Calculated properties

[optB88-vdW] orthorhombic Al3Ni5 in Cmmm: lowest zone-center optical phonon frequency (negative if imaginary) = 117.0 cm⁻¹